Computed values

DFT-HSE06 gives MoBaO$_{4}$ (I4$_{1}$/amd, tetragonal) an ε$_{inf}$ of 2.90, a refr. index of 1.70, a linear birefringence of 0.111, an optical reflectivity at photon energies below E$_{g}$ of 0.068 and an electronic polarizability α$_{e}$ of 10.6 Å³ per formula unit.
DFT-HSE06 gives SrCa2Ti2O7 (I4/mmm) an ε$_{inf}$ of 4.51, a refr. index of 2.12, a linear birefringence of 0.007, an optical reflectivity at photon energies below E$_{g}$ of 0.129 and an electronic polarizability α$_{e}$ of 18.9 Å³ per formula unit.
r2SCAN+rVV10 and HSE06 gives VSe4 (C2/c) an ε$_{inf}$ of 7.89, an ionic dielectric constant of 0.33, a refr. index of 2.81, a linear birefringence of 0.656, an optical reflectivity at photon energies below E$_{g}$ of 0.226 and an electronic polarizability α$_{e}$ of 20.3 Å³ per formula unit.
DFT-HSE06 predicts that SrP$_{2}$O$_{6}$ (P2$_{1}$/c, monoclinic) has an ε$_{inf}$ of 2.40, a refr. index of 1.55, a linear birefringence of 0.012, an optical reflectivity at photon energies below E$_{g}$ of 0.046 and an electronic polarizability α$_{e}$ of 9.72 Å³ per formula unit. Measurements on SrP2O6 (amorphous) find a refractive index of 1.5614 (at 546 nm, metaphosphate glass).
r2SCAN+U and HSE06 gives CuNiFe4O8 (C2/m) an ε$_{inf}$ of 5.43, an ionic dielectric constant of 8.63, a refr. index of 2.33, a linear birefringence of 0.087, an optical reflectivity at photon energies below E$_{g}$ of 0.159 and an electronic polarizability α$_{e}$ of 20.9 Å³ per formula unit.
r2SCAN and HSE06 gives Bi$_{2}$EuO$_{4}$Cl (P4/mmm, tetragonal) an ε$_{inf}$ of 4.95, an ionic dielectric constant of 19.4, a refr. index of 2.22, a linear birefringence of 0.144, an optical reflectivity at photon energies below E$_{g}$ of 0.144 and an electronic polarizability α$_{e}$ of 18.6 Å³ per formula unit.
DFT-HSE06 predicts that NbSrO$_{2}$N (Ima2, orthorhombic) has an ε$_{inf}$ of 5.48, a refr. index of 2.34, a linear birefringence of 0.159, an optical reflectivity at photon energies below E$_{g}$ of 0.161 and an electronic polarizability α$_{e}$ of 9.62 Å³ per formula unit.
DFT-HSE06 gives IrPtBaO$_{6}$ (P312, trigonal) an ε$_{inf}$ of 6.76, a refr. index of 2.60, a linear birefringence of 0.929, an optical reflectivity at photon energies below E$_{g}$ of 0.198 and an electronic polarizability α$_{e}$ of 21.7 Å³ per formula unit.